{"formula": "low-density a-InGaZnO4 (ρ = 5.53 g/cm³)", "case": "In atom (bonded to 6 O; 3.96 Å from the defect) at interstitial H (charge +1; as a hydroxyl; nearest metals In at 2.6 Å, In at 2.6 Å, Zn at 2.8 Å, Ga at 3.0 Å and Ga at 3.0 Å)", "xc": "LAK on r²SCAN geometries", "remark": "such values missed their lab check, which had only other elements; a learned potential made the glass", "quadrupole coupling C_Q of ¹¹⁵In [MHz]": -158}
{"formula": "surface formed by adsorbing H atoms on bare bixbyite In2O3(111) at an areal density of 10.1 nm⁻²", "case": "reaction 1/2 H2(g) → H(surface), surface unit cell of 1.78 nm²", "xc": "RPBE//r²SCAN+rVV10", "remark": "not checked against measurements; a rebuilt layer, which a real surface needn't reach; electrons probably enter the slab's conduction band, so it's sensitive to the cell and method", "mean reaction energy (from zero up to this coverage) [eV]": -0.28, "mean reaction energy (from 6.8 per nm² up to this coverage) [eV]": -0.59}
{"formula": "gaseous AlCl2(NiPr2)⁺", "case": "doublet, cation of: dichloro(diisopropylamido)aluminium", "xc": "ωB97X-D3(BJ)", "Al-Cl distance (center to ligand) [Å]": 2.044, "Al-N distance [Å]": 1.889, "Cl-Al-Cl angle [degrees]": 131, "smallest Cl-Al-N angle [degrees]": 114, "largest Cl-Al-N angle [degrees]": 115}
{"formula": "H-containing amorphous SiBCN (8 at.% H, simulated as Si28B24N54C8H10)", "case": "reaction Si-N + H2O → Si-OH + H-N of one molecule with one Si-N bond, one 1.86 Å Si-N bond singled out for a low TS, attacked Si center bearing 3 N and 1 C, outgoing N attached to 3 Si with its other bonds 107° and 119° from the one that breaks", "xc": "rev-vdW-DF2 on r²SCAN+rVV10 geometries", "remark": "not checked against measurements; the glass is a bond-switching model; this glass's gap and easiest reactions may be those of defects", "energy of the molecule beside the bond before it reacts (relative to the free gas and the empty glass) [eV]": -0.76}
{"formula": "uncharged 180° domain wall in an NbOI2-type monolayer of NbOBr2", "case": "at +2% strain along the metal-oxygen chain axis with the other axis held, started between two pairs of chains, two walls per 4 cells", "xc": "PBEsol", "remark": "not checked against measurements; the wall may be at a saddle, and functionals differ widely", "wall energy (negative if stripes are preferred) [meV/Å]": 0.63, "wall width (from the steepest gradient between rows) [Å]": 4.0, "peak polar displacement between the walls as a share of the uniform layer's": 1}
{"formula": "amorphous Si2N2O slab bearing 1.7 NH2, 3.4 OH and 3.4 NH per square nanometer of surface", "case": "band of the antisymmetric Si-N stretch of NH bonded to two Si (mixed with the Si-O stretch of OH bonded to Si; 2 modes per cell), 1.2 nm² supercell", "xc": "r²SCAN+rVV10", "remark": "one small patch, and a learned potential made the glass", "mean length of the stretching bonds [Å]": 1.713, "Cartesian force constant between the bond's two atoms (along the bond) [eV/Å²]": 20.1, "share of the named motion in the band [%]": 34}
{"formula": "otherwise hydrogen-covered (000-1) face of 4H-SiC with bilayer steps", "case": "reaction H(g) + CH3* → CH4(g) (abstraction by a radical) at a surface Si atom at a step's edge, co-adsorbed H on an adjacent Si, slab supercell with 2.62 nm² surface area per side", "xc": "rev-vdW-DF2//r²SCAN+rVV10", "remark": "not checked against measurements", "reaction energy (from the separated reactants to the separated products) [eV]": -1.24}
{"formula": "gas-phase reaction Hf(CF3)(OMe)3 → Hf(CF3)(OMe)2 + OMe", "xc": "a collision-limit estimate on ωB97M-V//PBE0-D3(BJ)", "remark": "not checked against measurements; a species has a lower, rearranged form", "log10 of an upper bound on the high-pressure rate constant in s⁻¹ (200 °C)": -36.9, "log10 of an upper bound on the high-pressure rate constant in s⁻¹ (300 °C)": -26.9, "log10 of an upper bound on the high-pressure rate constant in s⁻¹ (400 °C)": -19.8}
{"formula": "NH2 adsorbed on fluorinated anatase TiO2(101), with 5.2 terminal F and 5.2 bridging F per nm²", "case": "molecular adsorption, coverage 0.86 nm⁻²", "xc": "r²SCAN+rVV10", "shortest bond from adsorbate N to surface Ti [Å]": 2.22, "largest change in N-H bond length on adsorption [Å]": -0.006}
{"formula": "the gas-phase dissociative ionization e⁻ + CaO → Ca + O⁺ + 2 e⁻", "xc": "B2GP-PLYP-D3(BJ)//ωB97X-D3(BJ)", "remark": "not checked against measurements", "thermochemical threshold energy at 0 K [eV]": 17.50}
{"formula": "3-layer stack of BN in Ab Ca Ab stacking", "case": "stacking written from the bottom layer up, anion sites capitalized, field D/ε0 applied normal to the layers, positive toward the top, no relaxation in the field, top vacuum referenced to bottom vacuum after subtracting the applied potential ramp", "xc": "rev-vdW-DF2", "remark": "not checked against measurements", "electrostatic potential step at -2 V/nm [mV]": -1257.1, "electrostatic potential step at -1 V/nm [mV]": -628.7, "electrostatic potential step at -0.4 V/nm [mV]": -251.5, "electrostatic potential step at 0 V/nm [mV]": 0.0, "electrostatic potential step at 0.4 V/nm [mV]": 251.5, "electrostatic potential step at 1 V/nm [mV]": 628.4}
{"formula": "P42/nmc-phase Hf0.5Zr0.5O2 whose cation sites are 12.5% Al and whose O sites are 3.12% vacant, the vacancies compensating the dopant", "case": "on a (111) polar-phase template at +2% epitaxial strain, in its own energetically favored orientation, one Hf14Zr14Al4O62 quasirandom configuration", "xc": "r²SCAN+rVV10", "remark": "the tetragonal cell is distorted, and is tetragonal only on average", "mean Born effective charge of Al [e]": 3.20, "mean Born effective charge of Hf [e]": 5.12, "mean Born effective charge of Zr [e]": 5.25, "mean Born effective charge of O [e]": -2.55}
{"formula": "missing aluminum atom at the C15 Al2Ca(311) surface terminated by calcium", "case": "lowest-energy termination, no surface reconstruction", "xc": "PBEsol + transition-state theory with r²SCAN vibrations", "remark": "the same calculation in r2SCAN missed its lab check on pure metals' adatoms; a lower path may exist; this ideal face wouldn't be stable in equilibrium", "log10 of the defect's own diffusion coefficient in cm²/s at 300 °C (across [0-11])": -15.0, "log10 of the surface mass-transport diffusivity δD in cm³/s at 100 °C (across [0-11], stoichiometric crystal)": -33.6, "log10 of the surface mass-transport diffusivity δD in cm³/s at 300 °C (across [0-11], stoichiometric crystal)": -24.8, "log10 of the surface mass-transport diffusivity δD in cm³/s at 400 °C (across [0-11], stoichiometric crystal)": -22.4}
{"formula": "TiC (titanium carbide)", "sg": "#225", "case": "vacancy-assisted Pt migration, occupying the C lattice site, associated with a missing C atom", "xc": "r2SCAN", "remark": "this method missed its lab check", "activation energy of diffusion at a fixed vacancy concentration [eV]": 2.59}
{"formula": "bare m-HfO2(-111) surface", "case": "F atom (in C5HF6O2; bonded to C, and to Hf of the surface) of reacted hexafluoroacetylacetone (enol) (split into C5HF6O2 (on Hf) and H (on O)), 0.76 nm⁻² coverage", "xc": "r²SCAN on r²SCAN+rVV10 geometries", "remark": "other products may be lower", "Bader charge of F (ground state) [e]": -0.68, "Bader charge of F (with the core hole, counting its charge) [e]": 0.03, "adsorbate's gain of Bader electrons with the core hole (which overstates the charge transfer)": 0.10}
{"formula": "bare Cu(111)", "case": "C atom (bonded to 3 H and C; one of 2 alike) of intact adsorbed acetylacetone (enol), coverage 1.14 per nm²", "xc": "r²SCAN ΔSCF on r²SCAN+rVV10 geometries", "remark": "not checked against measurements", "core-level C 1s binding-energy shift (relative to C bonded to 3 H and C in gaseous Hacac, 1.50 Å from its heavy neighbour, after adding the adsorbate-free surface's work function) [eV]": -1.02, "initial-state part of the C 1s shift (relative to C bonded to 3 H and C in gaseous Hacac, 1.50 Å from its heavy neighbour, after adding the adsorbate-free surface's work function) [eV]": 1.11, "final-state (screening) part of the C 1s shift (relative to C bonded to 3 H and C in gaseous Hacac, 1.50 Å from its heavy neighbour, after adding the adsorbate-free surface's work function) [eV]": -2.13}
{"formula": "C (carbon)", "sg": "#227", "case": "Zr(C) defect", "xc": "DD-RSH-CAM", "zero phonon line (electron capture at charge +1) [eV]": 4.91, "relaxation energy (electron capture at charge +1) [eV]": 0.35, "mean phonon energy (electron capture at charge +1) [meV]": 92, "lower bound on the Huang Rhys factor (electron capture at charge +1)": 3.8, "classical barrier to nonradiative capture (electron capture at charge +1) [eV]": 14.83, "emission peak if radiative (electron capture at charge +1) [eV]": 4.56}
{"formula": "clean (0001) surface of ruthenium", "case": "reaction CoCp(CO)2 → C7H4CoO2* + H* (by C-H scission; CoCp(CO)2 = dicarbonyl(cyclopentadienyl)cobalt) at a full inhibitor layer of acetylacetone (enol) (bound by Hacac → C5H7O2* + ½ H2; 2.5 per nm²), 1.57 nm² surface unit cell", "xc": "rev-vdW-DF2//r²SCAN+rVV10", "remark": "not checked against measurements; the inhibitors move aside, over an unknown barrier", "transition-state energy (relative to the separated reactants) [eV]": 0.42, "activation barrier (from the adsorbed state) [eV]": 1.04, "shift of the transition-state energy by the inhibitor (inhibited less uninhibited surface, each at its best site) [eV]": 3.14, "reaction energy (from the separated reactants to the adsorbed products) [eV]": 0.08}
{"formula": "gas-phase reaction P(OEt)3 → P(OH)(OEt)2 + C2H4", "xc": "PBE0-D3(BJ)", "remark": "not checked against measurements", "reaction enthalpy at 298 K [kJ/mol]": 73.7, "reaction entropy at 298 K and 1 bar [J/(mol K)]": 165}
{"formula": "gaseous RhCl4⁺", "case": "singlet, cation of: rhodium tetrachloride", "xc": "ωB97X-D3(BJ)", "Rh-Cl distance (center to ligand) [Å]": 2.117, "smallest Cl-Rh-Cl angle [degrees]": 109, "largest Cl-Rh-Cl angle [degrees]": 110}
{"formula": "hydroxylated w-ZnO(0001) with 5.6 bridging OH nm⁻²", "case": "tetrakis(dimethylamido)hafnium adsorbed, 1.08 nm² surface unit cell", "xc": "optB88-vdW//r²SCAN+rVV10", "remark": "not checked against measurements; includes a rearrangement of the surface; the polar slab has an unscreened field", "molecular adsorption energy (negative if bound) [eV]": -3.28}
{"formula": "Si-O bond-breaking step in wet etching of a silylated oxide or low-k film by aqueous OH⁻ (cluster model SiF3-OSi(CH3)3)", "case": "3 additional explicit water molecules, 1 M etchant, associative mechanism", "xc": "r²SCAN-D4/SMD//B3LYP-D4", "remark": "this method missed its lab check", "Gibbs energy barrier at 25 °C (largest rise from the reactants or any minimum reached first) [kJ/mol]": 61.7, "log10 of the Eyring rate per bond in s⁻¹ (25 °C, 1 mol/L of etchant)": 2.0}
{"formula": "pristine molybdenum (110) substrate", "case": "Ga atom (in CH3Ga; bonded to C, and to 4 Mo of the surface) of reacted GaMe3 (split into CH3Ga (on Mo) and 2 × CH3 (on Mo)), 0.89 nm⁻² coverage", "xc": "RPBE ΔSCF on r²SCAN+rVV10 geometries", "remark": "its lab check passed, but had no case like this; its calibration, in a metal, may not carry over; other products may be lower", "core-level Ga 2p3/2 binding energy (from the Fermi level, calibrated to one measured line) [eV]": 1115.84}
{"formula": "Rh (rhodium)", "sg": "#225", "case": "substrate-free layer, 0.67 nm thick, parallel to the (110) plane, slab of 5 atomic layers, ordered H adlayer (9.8 atoms/nm²) on the top surface, 300 K, transport along [1-10], projected onto atomic spheres", "xc": "r2SCAN", "remark": "magnetic here, unlike the bulk, perhaps spuriously; functionals differ widely on its moments", "share of the ballistic conductance (on the adsorbed H) [%]": 0.2, "share of the ballistic conductance (layer 1 from the top) [%]": 20.9, "share of the ballistic conductance (layer 2 from the top) [%]": 24.6, "share of the ballistic conductance (layer 3 from the top) [%]": 15.0, "share of the ballistic conductance (layer 4 from the top) [%]": 20.1, "share of the ballistic conductance (layer 5 from the top) [%]": 19.2}